Relaxed structures from a DFT study of interstitial H at the Ga core of the perfect 60° dislocation in GaAs (F-43m)

They can include metastable forms and reference structures, such as a clean host or a free molecule. Learned potentials proposed many of the starting structures, and made any amorphous part.

The defect in the dipole's cell (As288Ga288H, charge +1), relaxed in r2SCAN:
577
Lattice="18.9511 -19.7375 -0.8986 22.6495 19.7375 0.508 0 0 16.0337" pbc="T T T"
As 24.814 -0.43 -0.231
As 22.982 -3.712 0.014
Ga 18.325 -2.879 -0.004
Ga 25.273 -2.869 0.024
Ga 23.166 -6.175 0.141
As 16.093 -3.755 0.084
As 20.66 -16.857 0.215
Ga 23.039 -16.025 0.209
As 23.194 -13.559 0.237
As 25.604 -10.277 0.229
Ga 20.924 -9.454 0.223
As 20.864 -6.994 0.162
As 27.948 -6.923 0.202
Ga 16.263 -6.194 0.223
As 30.33 -3.429 0.167
Ga 16.139 -16.026 0.273
As 16.28 -13.576 0.331
Ga 25.557 -12.769 0.251
Ga 18.585 -12.738 0.268
As 18.621 -10.285 0.268
Ga 27.949 -9.447 0.268
Ga 30.286 -5.993 0.267
Ga 14.068 -9.477 0.389
As 14.009 -7.057 0.391
Ga 11.643 -3.019 0.416
As 11.139 -0.644 0.385
As 11.784 -10.284 0.515
Ga 32.878 -2.696 0.519
Ga 9.474 -6.37 0.623
As 7.161 -7.051 0.728
As 9.471 -3.988 0.745
As 40.456 -0.432 0.677
Ga 35.945 0.463 0.704
As 33.524 -0.296 0.75
As 36.473 2.881 0.846
Ga 5.179 -2.858 0.88
Ga 32.139 3.981 1.018
Ga 34.446 7.051 0.966
As 5.719 -0.442 1.077
Ga 8.143 0.328 1.068
Ga 1.224 0.446 1.055
As 8.828 2.741 1.139
As 29.907 3.109 1.145
As 32.132 6.366 1.065
As 11.315 5.999 1.249
Ga 27.561 7.074 1.244
Ga 29.813 10.281 1.167
Ga 11.358 3.445 1.264
Ga 13.649 6.918 1.325
As 13.655 9.443 1.274
As 27.522 9.493 1.261
Ga 25.337 13.587 1.345
Ga 25.438 3.747 1.416
As 18.402 6.153 1.408
As 25.311 6.19 1.355
Ga 20.708 6.982 1.404
As 20.669 9.444 1.38
Ga 16.001 10.265 1.352
Ga 22.974 10.28 1.355
As 23.031 12.737 1.386
As 16.064 12.757 1.362
Ga 18.433 13.55 1.403
As 25.513 16.038 1.426
As 14.442 -0.545 1.541
As 16.248 2.835 1.459
As 23.204 2.863 1.503
Ga 18.549 3.687 1.49
As 18.68 16.013 1.503
Ga 21.044 16.869 1.486
As 21.354 -0.439 1.746
Ga 16.668 0.386 1.664
Ga 23.608 0.425 1.729
As 28.27 -0.35 1.774
As 19.503 -3.718 2.024
Ga 21.772 -2.88 1.987
As 26.593 -3.655 2.051
Ga 14.925 -2.93 2.069
Ga 28.938 -2.762 2.109
Ga 30.268 0.906 2.075
Ga 19.55 -16.019 2.226
Ga 22.044 -12.734 2.242
As 22.092 -10.269 2.228
Ga 24.42 -9.454 2.223
As 17.415 -7.014 2.227
As 24.382 -6.977 2.157
Ga 19.69 -6.171 2.158
Ga 26.705 -6.135 2.182
As 17.211 -16.878 2.264
As 19.714 -13.562 2.264
Ga 15.184 -12.725 2.349
As 29.116 -10.319 2.291
Ga 17.482 -9.459 2.277
As 31.469 -6.882 2.301
As 15.198 -10.293 2.377
Ga 12.867 -6.264 2.413
As 12.745 -3.853 2.399
Ga 10.638 -9.519 2.542
Ga 33.846 -6.12 2.456
As 34.015 -3.632 2.514
As 10.611 -7.122 2.6
Ga 36.461 -2.853 2.581
As 36.986 -0.426 2.695
Ga 39.373 0.428 2.684
Ga 6.076 -6.209 2.757
Ga 8.465 -3.096 2.792
Ga 32.57 0.742 2.798
As 6.164 -3.779 2.858
Ga 35.468 3.797 2.87
As 35.542 6.217 2.947
As 33.176 3.093 2.986
As 9.053 -0.73 3.094
As 2.289 -0.416 3.053
Ga 4.665 0.436 3.08
As 5.215 2.864 3.109
Ga 7.661 3.619 3.138
Ga 30.995 7.12 3.093
As 30.963 9.519 3.149
Ga 28.759 3.903 3.168
As 7.763 6.111 3.161
As 28.718 6.309 3.23
Ga 10.14 6.887 3.232
As 12.667 2.703 3.306
Ga 12.482 10.318 3.255
Ga 26.395 10.302 3.282
As 26.428 12.737 3.332
Ga 13.146 0.232 3.424
As 26.594 2.917 3.423
Ga 14.985 3.635 3.421
As 14.876 6.123 3.353
As 21.88 6.161 3.413
Ga 17.203 6.965 3.398
Ga 24.158 7.008 3.363
As 17.178 9.445 3.365
As 24.112 9.456 3.351
Ga 19.508 10.261 3.385
As 19.574 12.727 3.407
Ga 21.906 13.562 3.401
Ga 24.454 16.889 3.45
As 19.759 2.86 3.518
Ga 22.032 3.706 3.491
As 22.122 16.019 3.479
As 17.89 -0.445 3.715
Ga 20.147 0.414 3.707
Ga 27.031 0.503 3.723
As 24.813 -0.431 3.774
As 23.003 -3.708 4.012
Ga 18.318 -2.879 4.001
Ga 25.307 -2.867 4.01
Ga 23.171 -6.171 4.144
As 16.088 -3.756 4.091
As 20.656 -16.858 4.221
Ga 23.036 -16.025 4.216
As 23.193 -13.558 4.245
As 25.605 -10.275 4.237
Ga 20.926 -9.453 4.23
As 20.867 -6.993 4.168
As 27.951 -6.919 4.208
Ga 16.262 -6.195 4.23
As 30.33 -3.43 4.186
Ga 16.133 -16.03 4.28
As 16.279 -13.578 4.338
Ga 25.557 -12.768 4.259
Ga 18.584 -12.739 4.276
As 18.622 -10.285 4.275
Ga 27.949 -9.441 4.275
Ga 30.29 -5.989 4.274
Ga 14.067 -9.479 4.396
As 14.007 -7.058 4.399
Ga 11.644 -3.02 4.426
As 11.14 -0.645 4.393
As 11.783 -10.287 4.522
Ga 32.871 -2.73 4.512
Ga 9.474 -6.37 4.631
As 7.162 -7.051 4.737
As 40.442 -0.435 4.677
As 33.51 -0.313 4.75
Ga 35.924 0.455 4.707
As 9.472 -3.988 4.754
Ga 5.183 -2.858 4.888
As 36.469 2.874 4.851
Ga 32.138 3.976 5.021
Ga 34.445 7.047 4.973
As 5.721 -0.442 5.085
Ga 8.144 0.329 5.076
Ga 1.216 0.444 5.059
As 8.829 2.742 5.147
As 32.131 6.362 5.072
As 29.905 3.108 5.154
Ga 29.813 10.28 5.176
Ga 11.359 3.447 5.272
As 11.316 6.001 5.256
Ga 13.649 6.922 5.332
Ga 27.562 7.07 5.253
As 13.654 9.448 5.28
As 27.523 9.49 5.27
Ga 25.438 3.747 5.42
As 18.402 6.154 5.416
As 25.311 6.189 5.363
Ga 20.708 6.982 5.413
As 20.669 9.443 5.388
Ga 15.997 10.274 5.358
Ga 22.974 10.279 5.363
As 23.031 12.734 5.394
As 16.059 12.766 5.366
Ga 18.422 13.559 5.41
Ga 25.336 13.585 5.353
As 25.52 16.036 5.434
As 14.443 -0.545 5.549
As 16.249 2.835 5.468
As 23.204 2.863 5.509
Ga 18.549 3.687 5.498
As 18.624 16.024 5.478
Ga 21.006 16.868 5.481
Ga 16.669 0.386 5.673
Ga 23.602 0.425 5.731
As 21.35 -0.439 5.75
As 28.266 -0.35 5.779
As 19.499 -3.719 6.023
Ga 21.766 -2.881 5.976
As 26.586 -3.655 6.058
Ga 14.927 -2.93 6.079
Ga 28.929 -2.762 6.108
Ga 30.264 0.904 6.081
Ga 19.549 -16.02 6.233
Ga 22.043 -12.735 6.249
As 22.091 -10.27 6.236
Ga 24.42 -9.456 6.23
As 17.413 -7.016 6.234
As 24.38 -6.979 6.164
Ga 19.688 -6.173 6.162
Ga 26.703 -6.136 6.183
As 17.21 -16.879 6.27
As 19.713 -13.563 6.272
As 29.115 -10.32 6.298
Ga 17.481 -9.46 6.284
As 31.468 -6.884 6.31
Ga 15.183 -12.726 6.356
As 15.197 -10.294 6.384
Ga 12.868 -6.265 6.422
As 12.746 -3.853 6.409
Ga 10.637 -9.52 6.549
Ga 33.844 -6.12 6.466
As 34.007 -3.632 6.53
As 10.612 -7.123 6.608
Ga 36.455 -2.853 6.586
As 36.986 -0.428 6.696
Ga 39.373 0.427 6.688
Ga 6.076 -6.209 6.765
Ga 8.466 -3.096 6.801
Ga 32.572 0.741 6.79
As 6.165 -3.779 6.867
Ga 35.467 3.796 6.872
As 33.175 3.092 6.993
As 35.541 6.216 6.955
As 9.053 -0.73 7.102
As 2.287 -0.416 7.055
Ga 4.663 0.436 7.085
As 5.215 2.863 7.115
Ga 7.66 3.618 7.145
Ga 30.995 7.117 7.1
Ga 28.76 3.897 7.178
As 7.762 6.111 7.168
As 28.719 6.304 7.24
Ga 10.14 6.886 7.239
As 30.963 9.516 7.158
As 12.667 2.703 7.314
Ga 12.482 10.317 7.263
Ga 26.395 10.302 7.29
As 26.428 12.737 7.34
Ga 13.146 0.232 7.432
As 26.591 2.92 7.43
Ga 14.985 3.634 7.428
As 14.877 6.122 7.359
As 21.88 6.161 7.421
Ga 17.202 6.967 7.406
Ga 24.158 7.007 7.372
As 17.177 9.447 7.37
As 24.113 9.455 7.359
Ga 19.507 10.263 7.391
As 19.572 12.729 7.409
Ga 21.905 13.563 7.406
Ga 24.449 16.889 7.449
As 19.76 2.859 7.526
Ga 22.032 3.705 7.499
As 22.114 16.02 7.467
As 17.891 -0.446 7.724
Ga 20.148 0.412 7.715
Ga 27.018 0.507 7.719
As 24.802 -0.429 7.777
As 22.969 -3.716 8.007
Ga 18.325 -2.88 8.009
Ga 25.254 -2.871 7.987
Ga 23.161 -6.178 8.146
As 16.093 -3.756 8.1
As 20.659 -16.858 8.227
Ga 23.038 -16.026 8.223
As 25.603 -10.279 8.244
Ga 20.922 -9.457 8.236
As 20.86 -6.997 8.175
As 27.946 -6.926 8.212
Ga 16.263 -6.195 8.239
As 30.309 -3.431 8.196
Ga 16.137 -16.028 8.288
As 16.279 -13.577 8.345
As 23.193 -13.56 8.252
Ga 25.556 -12.771 8.267
Ga 18.584 -12.74 8.283
As 18.619 -10.286 8.283
Ga 27.948 -9.449 8.283
Ga 30.282 -5.992 8.276
Ga 14.067 -9.479 8.404
As 14.008 -7.059 8.408
Ga 11.645 -3.02 8.435
As 11.14 -0.645 8.402
As 11.783 -10.287 8.53
Ga 32.861 -2.697 8.512
Ga 9.474 -6.37 8.64
As 7.162 -7.051 8.745
As 40.453 -0.433 8.678
As 33.528 -0.301 8.746
Ga 35.949 0.461 8.711
As 9.472 -3.989 8.764
Ga 5.178 -2.858 8.895
As 36.471 2.88 8.857
Ga 32.137 3.972 9.028
Ga 34.443 7.047 8.979
As 5.717 -0.442 9.092
Ga 8.141 0.328 9.084
Ga 1.223 0.445 9.064
As 32.13 6.359 9.081
As 8.828 2.741 9.154
As 29.906 3.093 9.167
Ga 29.813 10.28 9.184
Ga 11.358 3.445 9.28
As 11.315 5.998 9.263
Ga 13.65 6.916 9.34
Ga 27.561 7.072 9.26
As 13.656 9.44 9.285
As 27.523 9.491 9.278
Ga 25.437 3.745 9.43
As 18.403 6.153 9.422
As 25.311 6.188 9.372
Ga 20.708 6.982 9.421
As 20.668 9.444 9.394
Ga 15.999 10.269 9.366
Ga 22.974 10.28 9.371
As 23.031 12.736 9.4
As 16.061 12.764 9.373
Ga 18.429 13.552 9.418
Ga 25.336 13.587 9.36
As 25.512 16.038 9.439
As 16.249 2.834 9.476
As 23.204 2.862 9.519
Ga 18.549 3.686 9.505
As 18.658 16.018 9.461
Ga 21.031 16.869 9.481
As 14.443 -0.546 9.558
Ga 16.67 0.385 9.681
Ga 23.603 0.425 9.741
As 21.351 -0.44 9.761
As 28.245 -0.339 9.777
As 19.503 -3.719 10.037
As 26.485 -3.683 10.029
Ga 21.773 -2.881 9.992
Ga 28.765 -2.775 10.006
Ga 14.928 -2.93 10.087
Ga 30.269 0.882 10.086
Ga 19.555 -16.019 10.24
As 22.084 -10.275 10.244
Ga 24.411 -9.468 10.236
As 17.414 -7.015 10.243
As 24.36 -6.992 10.17
Ga 19.69 -6.173 10.173
Ga 26.68 -6.163 10.179
As 17.219 -16.873 10.277
As 19.713 -13.563 10.28
Ga 22.042 -12.739 10.257
As 29.113 -10.326 10.307
Ga 17.482 -9.459 10.293
As 31.475 -6.897 10.306
Ga 15.185 -12.725 10.364
As 15.197 -10.293 10.393
Ga 12.868 -6.265 10.43
As 12.748 -3.853 10.418
Ga 33.861 -6.148 10.489
As 34.083 -3.645 10.484
Ga 10.638 -9.52 10.558
As 10.612 -7.123 10.617
Ga 36.545 -2.846 10.575
As 37.017 -0.413 10.7
Ga 39.398 0.433 10.692
Ga 6.075 -6.209 10.773
Ga 8.463 -3.096 10.809
Ga 32.59 0.736 10.776
As 6.162 -3.778 10.874
Ga 35.467 3.8 10.878
As 33.174 3.092 11.003
As 35.54 6.218 10.962
As 9.052 -0.729 11.11
As 2.286 -0.415 11.065
Ga 4.663 0.435 11.094
As 5.214 2.862 11.124
Ga 30.995 7.117 11.107
Ga 7.66 3.616 11.153
Ga 28.76 3.899 11.184
As 7.761 6.108 11.177
As 28.719 6.306 11.247
Ga 10.14 6.881 11.247
As 30.963 9.517 11.166
As 12.667 2.702 11.322
Ga 12.486 10.301 11.268
Ga 26.394 10.303 11.298
As 26.427 12.739 11.347
Ga 13.145 0.231 11.44
As 26.593 2.918 11.442
Ga 14.985 3.633 11.437
As 14.877 6.121 11.368
As 21.88 6.161 11.43
Ga 17.204 6.962 11.413
Ga 24.158 7.008 11.38
As 17.18 9.442 11.377
As 24.112 9.456 11.367
Ga 19.51 10.26 11.4
As 19.579 12.728 11.417
Ga 21.91 13.564 11.414
As 19.76 2.859 11.535
Ga 22.032 3.705 11.509
As 22.116 16.022 11.479
Ga 24.45 16.89 11.459
As 17.892 -0.446 11.733
Ga 20.149 0.412 11.726
Ga 27.018 0.504 11.738
As 24.804 -0.431 11.793
As 22.984 -3.713 12.031
Ga 18.325 -2.88 12.02
Ga 25.276 -2.867 12.028
As 16.093 -3.756 12.109
As 29.853 -3.619 12.136
H 31.246 -2.982 12.121
As 20.657 -16.859 12.238
Ga 23.035 -16.03 12.233
Ga 20.925 -9.453 12.247
As 20.863 -6.994 12.186
As 27.896 -6.973 12.223
Ga 16.263 -6.195 12.248
Ga 23.165 -6.176 12.162
Ga 16.16 -16.009 12.297
As 23.187 -13.566 12.262
Ga 25.548 -12.783 12.276
Ga 18.591 -12.733 12.292
As 18.623 -10.281 12.292
As 25.586 -10.297 12.254
Ga 27.925 -9.482 12.292
Ga 30.236 -6.134 12.279
As 16.287 -13.564 12.355
Ga 14.068 -9.479 12.413
As 14.008 -7.058 12.416
Ga 11.644 -3.02 12.442
As 11.139 -0.645 12.41
As 11.784 -10.286 12.539
Ga 9.474 -6.37 12.648
Ga 33.603 -2.576 12.589
As 40.452 -0.431 12.694
Ga 36.034 0.521 12.725
As 7.161 -7.051 12.753
As 9.471 -3.988 12.771
As 33.624 -0.176 12.77
Ga 5.178 -2.857 12.904
As 36.496 2.925 12.869
Ga 32.135 3.978 13.038
Ga 34.445 7.048 12.989
As 5.718 -0.442 13.101
Ga 8.141 0.328 13.092
Ga 1.222 0.444 13.077
As 32.131 6.363 13.088
As 8.827 2.741 13.163
As 29.902 3.11 13.175
Ga 29.813 10.28 13.192
Ga 11.358 3.445 13.288
As 11.315 5.998 13.273
Ga 13.649 6.915 13.35
Ga 27.561 7.073 13.268
As 13.656 9.441 13.297
As 27.522 9.492 13.285
Ga 25.438 3.746 13.44
As 18.403 6.152 13.432
As 25.311 6.189 13.38
Ga 20.708 6.981 13.429
As 20.669 9.443 13.404
Ga 16.003 10.254 13.375
Ga 22.974 10.28 13.379
As 16.083 12.748 13.382
As 23.031 12.737 13.409
Ga 18.445 13.556 13.427
Ga 25.336 13.587 13.369
As 25.513 16.039 13.449
As 16.249 2.834 13.485
As 23.204 2.862 13.529
Ga 18.549 3.686 13.515
As 18.66 16.022 13.495
Ga 21.034 16.871 13.497
As 14.443 -0.545 13.566
Ga 16.669 0.385 13.69
As 21.353 -0.44 13.772
As 28.27 -0.339 13.8
Ga 23.605 0.425 13.758
As 19.504 -3.718 14.047
Ga 21.774 -2.88 14.009
As 26.528 -3.668 14.096
Ga 14.928 -2.93 14.096
Ga 30.285 0.9 14.071
Ga 24.414 -9.462 14.25
As 24.369 -6.985 14.184
Ga 19.69 -6.172 14.183
Ga 26.691 -6.151 14.216
Ga 28.827 -2.749 14.209
As 17.22 -16.872 14.29
Ga 19.556 -16.018 14.252
As 19.715 -13.562 14.29
Ga 22.044 -12.736 14.268
As 22.087 -10.272 14.254
As 29.113 -10.324 14.316
Ga 17.483 -9.458 14.303
As 17.415 -7.014 14.253
As 31.47 -6.888 14.33
Ga 15.187 -12.722 14.375
As 15.199 -10.291 14.403
Ga 12.868 -6.265 14.438
As 12.747 -3.853 14.426
Ga 33.866 -6.157 14.471
Ga 10.638 -9.519 14.567
As 10.612 -7.123 14.625
As 34.142 -3.665 14.643
Ga 36.574 -2.848 14.644
As 37.019 -0.412 14.727
Ga 39.399 0.434 14.715
Ga 6.075 -6.209 14.782
Ga 8.463 -3.096 14.817
Ga 32.583 0.754 14.839
As 6.162 -3.778 14.883
Ga 35.472 3.805 14.9
As 33.178 3.106 15.012
As 35.543 6.223 14.974
As 9.052 -0.729 15.119
As 2.287 -0.415 15.076
Ga 4.664 0.435 15.104
As 5.214 2.862 15.134
Ga 30.995 7.119 15.117
Ga 7.66 3.616 15.163
Ga 28.757 3.905 15.197
As 7.761 6.108 15.187
As 30.964 9.518 15.174
As 12.667 2.703 15.331
As 28.718 6.31 15.255
Ga 10.14 6.882 15.258
Ga 12.485 10.307 15.282
Ga 26.394 10.304 15.306
Ga 13.144 0.232 15.448
Ga 14.985 3.633 15.446
As 14.877 6.121 15.378
As 21.88 6.161 15.438
Ga 17.204 6.962 15.423
Ga 24.158 7.008 15.389
As 17.18 9.441 15.39
As 24.112 9.456 15.376
Ga 19.51 10.26 15.408
As 19.58 12.728 15.43
As 26.427 12.739 15.357
Ga 21.911 13.565 15.425
As 19.76 2.859 15.544
As 26.592 2.919 15.451
Ga 22.033 3.706 15.518
As 22.117 16.022 15.494
Ga 24.452 16.89 15.47
As 17.892 -0.445 15.742
Ga 20.149 0.413 15.736
Ga 27.032 0.508 15.757
